## Si(001)-(2×1) surface terminated with hydrogen except at the reaction site, band of the antisymmetric Si-H stretch of SiH3 bonded to Ge (2 modes per cell) at the reacting site after the step Si2H6(g) → SiH3* + SiH3* (at neighbouring atoms of two dimers in one row (bare Si and bare Ge)), 2.4 nm² surface cell
r²SCAN+rVV10 results
remark: the product may have lower forms
min. harmonic freq. in the band: 2215 cm^-1
highest harmonic frequency in the band: 2220 cm^-1

## amorphous SiO2 with 2.1 OSiMe3 and 2.1 OH per nm², band of the O-H stretch of weakly hydrogen-bonded OH bonded to Si (2 modes per cell), 1.5 nm² cell
r²SCAN+rVV10 results
remark: such values missed their lab check in r2SCAN+rVV10; one small patch, and a learned potential made the glass
min. harmonic freq. in the band: 3719 cm^-1
highest harmonic frequency in the band: 3734 cm^-1
ω_harm for an E-field along the surface normal: 3720 cm^-1
ω_harm (E ∥ surface): 3729 cm^-1

## Ge(100)-(2×1), with one OH and one H on each dimer, and every OH on the same side of the row, band of the umbrella of CH3 bonded to N (6 modes per cell) at the reacting site after the step O-H* + Hf(NMe2)4 → O-Hf(NMe2)3* + HNMe2, 1.3 nm² cell
r²SCAN+rVV10 results
remark: the product may have lower forms
min. harmonic freq. in the band: 1421 cm^-1
highest harmonic frequency in the band: 1456 cm^-1

## Ir(111), with a quarter layer of O in fcc hollows (2×2), band of the antisymmetric Ir-O stretch of O bonded to three Ir (8 modes per cell), 1.0 nm² surface cell
r²SCAN+rVV10 results
remark: such values missed their lab check in r2SCAN+rVV10
min. harmonic freq. in the band: 407 cm^-1
highest harmonic frequency in the band: 418 cm^-1

## AlN(10-10) passivated with one NH2 group on every outermost Al and one H atom on every outermost N, band of the N-H stretch of weakly hydrogen-bonded NH bonded to three Al (6 modes per cell), 0.9 nm² surface cell
r²SCAN+rVV10 results
min. harmonic freq. in the band: 3291 cm^-1
highest harmonic frequency in the band: 3297 cm^-1

## bare Ru(0001), band of the rock of CH3 bonded to N (the 3rd highest in wavenumber of 3 such; 2 modes per cell) at the reacting site before the step NMe2* + H* → HNMe2 (earlier: HNMe2 dissociates at a bond to H), 1.0 nm² cell
r²SCAN+rVV10 results
remark: such values missed their lab check in r2SCAN+rVV10
min. harmonic freq. in the band: 1040 cm^-1
highest harmonic frequency in the band: 1065 cm^-1

## hydroxylated (-111) surface of monoclinic HfO2 with 2.3 terminal OH/nm² and 2.3 bridging OH/nm², band of the symmetric C-H stretch of CH3 bonded to Si (3 modes per cell) at the reacting site after the step O-H* + SiMe3(NMe2) → O-SiMe3* + HNMe2, 1.3 nm² surface cell
r²SCAN+rVV10 results
remark: such values missed their lab check in r2SCAN+rVV10; the product may have lower forms
min. harmonic freq. in the band: 2986 cm^-1
highest harmonic frequency in the band: 3010 cm^-1

## β-Si3N4(0001) with 6.0 NH2/nm² and 6.0 NH/nm², band of the rock of CH3 bonded to C (the 2nd highest in wavenumber of 3 such; 2 modes per cell) at the reacting site after the step N-H* + Hf(NEtMe)4 → N-Hf(NEtMe)3* + HNEtMe, 1.5 nm² surface cell
r²SCAN+rVV10 results
remark: such values missed their lab check in r2SCAN+rVV10; the product may have lower forms
min. harmonic freq. in the band: 889 cm^-1
highest harmonic frequency in the band: 901 cm^-1

## hydroxylated (-111) surface of monoclinic ZrO2 with 4.5 bridging OH groups per nm², band of the bend of OH bonded to two Zr (the lower in wavenumber of 2 such; 3 modes per cell), 1.3 nm² surface cell
r²SCAN+rVV10 results
remark: such values missed their lab check in r2SCAN+rVV10
min. harmonic freq. in the band: 709 cm^-1
highest harmonic frequency in the band: 713 cm^-1

## hydroxyl-terminated α-Al2O3(0001) (15.3 μ-OH/nm²), band of the Mo-Cl stretch of Cl bonded to Mo (2 modes per cell) at the reacting site after the step O-H* + MoCl5 → O-MoCl4* + HCl, 1.4 nm² surface cell
r²SCAN+rVV10 results
remark: such values missed their lab check in r2SCAN+rVV10; the product may have lower forms; less sure, as it couples to atoms that were held
min. harmonic freq. in the band: 348 cm^-1
highest harmonic frequency in the band: 366 cm^-1

## Co(0001), with a full layer of H in fcc hollows, band of the in-plane vibration of H bonded to three Co (the 4th highest in wavenumber of 4 such; 6 modes per cell), 0.8 nm² surface cell
r²SCAN+rVV10 results
remark: such values missed their lab check in r2SCAN+rVV10
min. harmonic freq. in the band: 922 cm^-1
highest harmonic frequency in the band: 936 cm^-1

## Ga2O3(010) (β phase, hydroxylated, terminal OH 5.8/nm², bridging OH 5.8/nm²), band of the antisymmetric Ga-O stretch of OH bonded to two Ga (mixed with the skeletal bend at OH bonded to two Ga; Ga-O stretch of OH bonded to Ga; 8 modes per cell), 1.4 nm² surface cell
r²SCAN+rVV10 results
remark: such values missed their lab check in r2SCAN+rVV10; noisy force constants; less sure, as it couples to atoms that were held
min. harmonic freq. in the band: 571 cm^-1
highest harmonic frequency in the band: 615 cm^-1
ω_harm for an E-field along the surface normal: 584 cm^-1
ω_harm (E ∥ surface): 591 cm^-1